We ran ωB97X-D3(BJ) on gaseous BMe2(AsH3) (name: (arsine)dimethylboron) (remark: the neutral has a lower form) and found that its zero-point energy is 2.759 eV.